According to PET-OMAD-S (machine-learned potential), monoclinic GaIn$_2$Sb$_3$ in No. 12 has a lowest optical phonon at the zone centre (negative if imaginary) of 15.13 cm⁻¹.
According to SevenNet-0 (machine-learned potential), tetragonal RhTi$_3$Zn$_2$ in No. 99 has a lowest optical phonon at the zone centre (negative if imaginary) of 79.72 cm⁻¹.
According to MACE-MPA-0 (machine-learned potential), monoclinic Hf$_2$N$_3$Sc$_2$ in No. 12 has a lowest optical phonon at the zone centre (negative if imaginary) of 110.9 cm⁻¹.
According to PET-OMat-S (machine-learned potential), tetragonal MgSe$_3$Zn$_2$ in No. 119 has a lowest optical phonon at the zone centre (negative if imaginary) of 62.86 cm⁻¹.
At the PET-OMat-S (machine-learned potential) level, tetragonal RuV$_4$W in No. 123 shows a lowest optical phonon at the zone centre (negative if imaginary) of 87.25 cm⁻¹.
At the PET-OMat-S (machine-learned potential) level, tetragonal Hf$_4$MgN$_5$ in No. 87 shows a lowest optical phonon at the zone centre (negative if imaginary) of 126.7 cm⁻¹.
According to PET-MAD-S 1.6 (machine-learned potential), hexagonal Cu$_3$Si$_2$Sr in No. 194 has a lowest optical phonon at the zone centre (negative if imaginary) of 21.48 cm⁻¹.
According to GGA-PBEsol, Cr2SbTe6 in P-31m (remark: not the ground state) has a lowest optical phonon at the zone centre (negative if imaginary) of 47.93 cm⁻¹.
At the GGA-PBEsol level, Pd5Se2 in C2/c shows a lowest optical phonon at the zone centre (negative if imaginary) of 46.78 cm⁻¹.
According to PET-OMAD-S+D3(BJ) (machine-learned potential), tetragonal InN$_3$ScY in No. 129 has a lowest optical phonon at the zone centre (negative if imaginary) of 84.52 cm⁻¹.
At the MACE-MPA-0 (machine-learned potential) level, cubic Br$_6$Cs$_2$Ta in No. 225 shows a lowest optical phonon at the zone centre (negative if imaginary) of 28.98 cm⁻¹.
At the GGA-PBEsol level, hexagonal Co$_2$NiPd in No. 187 shows a lowest optical phonon at the zone centre (negative if imaginary) of 95.53 cm⁻¹.
At the rVV10 level, trigonal MnO$_6$Pd$_2$ in No. 162 shows a lowest optical phonon at the zone centre (negative if imaginary) of 157.1 cm⁻¹.
At the PET-OMat-S (machine-learned potential) level, orthorhombic Cu$_5$Pd$_6$V in No. 65 shows a lowest optical phonon at the zone centre (negative if imaginary) of 89.33 cm⁻¹.
According to GGA-PBEsol, AuSnSb2 in I-42d has a lowest optical phonon at the zone centre (negative if imaginary) of 32.97 cm⁻¹.
According to PET-OMat-S (machine-learned potential), rhombohedral BaCuZn$_2$ in No. 160 has a lowest optical phonon at the zone centre (negative if imaginary) of 50.05 cm⁻¹.
According to GGA-PBEsol, CaY8 in I4/mmm has a lowest optical phonon at the zone centre (negative if imaginary) of 96.01 cm⁻¹.
According to rVV10, monoclinic ordered In$_{0.5}$Al$_{0.5}$Cl$_3$ in No. 5 has a lowest optical phonon at the zone centre (negative if imaginary) of 76.20 cm⁻¹.
At the MACE-MPA-0 (machine-learned potential) level, orthorhombic Ba$_4$BiI$_5$ in No. 71 shows a lowest optical phonon at the zone centre (negative if imaginary) of 19.28 cm⁻¹.
At the GGA-PBEsol level, tetragonal Ga$_2$O$_6$Sr$_3$ in No. 139 shows a lowest optical phonon at the zone centre (negative if imaginary) of 84.53 cm⁻¹, a mean electronic relative permittivity of 4.211 and a long-wavelength refractive index (mean over directions) of 2.052.
According to PET-OMAD-S (machine-learned potential), tetragonal Ca$_2$MgSr$_2$ in No. 139 has a lowest optical phonon at the zone centre (negative if imaginary) of 63.75 cm⁻¹.
At the PET-OMat-S (machine-learned potential) level, monoclinic FeSSe in No. 14 shows a lowest optical phonon at the zone centre (negative if imaginary) of 140.2 cm⁻¹.
According to SevenNet-l3i5 (machine-learned potential), trigonal HfLaO$_6$Sb in No. 149 has a lowest optical phonon at the zone centre (negative if imaginary) of 94.72 cm⁻¹.
At the GGA-PBEsol level, monoclinic CdHgS$_3$Zn in No. 4 shows a lowest optical phonon at the zone centre (negative if imaginary) of 34.28 cm⁻¹.